First-principles data

At the WC level, VNbCN in R3m, rhombohedral shows a DOS near E_F (about ±0.2 eV) of 0.434 states/eV per atom and a mean Fermi velocity ⟨v_F⟩ of 4.515 10⁵ m/s.
According to GGA-PBE, ScInSn in F-43m (on the lattice of ScAuSn) has a DOS near E_F (about ±0.2 eV) of 0.822 states/eV per atom, a mean Fermi velocity ⟨v_F⟩ of 4.115 10⁵ m/s, a stiffness matrix element C11 of 89.51 GPa, a stiffness matrix element C12 of 95.15 GPa and a stiffness matrix element C44 of -24.71 GPa.
According to GGA-PBE, L12 Pt₃In in Pm3̄m, cubic (remark: doubtful) has a DOS near E_F (about ±0.2 eV) of 0.778 states/eV per atom and a mean Fermi velocity ⟨v_F⟩ of 3.846 10⁵ m/s.
At the GGA-PBEsol level, LuPb₂AsSe₆ in P4/mmm, tetragonal shows a DOS near E_F (about ±0.2 eV) of 0.649 states/eV per atom.
When unstrained Ni3Fe (Cu3Au type, Pm-3m) is measured, the ordered moment is 2.99 μB (for Fe, ordered state). At the GGA-PBE level, Ni3Fe in C2/m (+1% biaxial strain in the (001) plane) shows a DOS near E_F (about ±0.2 eV) of 1.250 states/eV per atom, a mean Fermi velocity ⟨v_F⟩ of 2.470 10⁵ m/s, a DOS spin polarization near E_F of -73.86 %, a maximum site-projected spin moment of 2.740 Bohr magnetons, an energy difference ΔE with respect to the unstrained lattice of 1.877 meV/atom and a mean in-plane stress (negative in compression) of 2.700 GPa.
At the r²SCAN level, a sheet of SnSiTe shows a DOS near E_F (about ±0.2 eV) of 0.403 states/eV per atom.
At the GGA-PBEsol level, Hf₂Mo₂N₃ in R3m, rhombohedral shows a DOS near E_F (about ±0.2 eV) of 0.561 states/eV per atom.
At the LAK level, Zr₂N in P4₂/mnm, tetragonal (under 4 GPa) shows a DOS near E_F (about ±0.2 eV) of 0.424 states/eV per atom.
At the GGA-PBE level, Sc3V3Tl2C2 in P-4m2 shows a DOS near E_F (about ±0.2 eV) of 0.557 states/eV per atom, a DOS spin polarization near E_F of -6.55 % and a maximum site-projected spin moment of 1.073 Bohr magnetons.
At the GGA-PBE level, chromium disilicide (CrSi₂) in Fm3̄m, cubic shows a DOS near E_F (about ±0.2 eV) of 0.660 states/eV per atom, a mean Fermi velocity ⟨v_F⟩ of 4.839 10⁵ m/s, a DOS spin polarization near E_F of -7.72 %, a maximum site-projected spin moment of 2.460 Bohr magnetons and a ΔE relative to P6422 of 533.6 meV/atom.
According to WC, Cr4MnFeB4 in P4/m (+1.5% uniaxial strain along [001]) has a DOS near E_F (about ±0.2 eV) of 0.785 states/eV per atom, a DOS spin polarization near E_F of 7.73 % and a maximum site-projected spin moment of 1.426 Bohr magnetons.
At the GGA-PBEsol level, SrGeCO in P3m1, trigonal shows a DOS near E_F (about ±0.2 eV) of 0.933 states/eV per atom and a mean Fermi velocity ⟨v_F⟩ of 2.057 10⁵ m/s.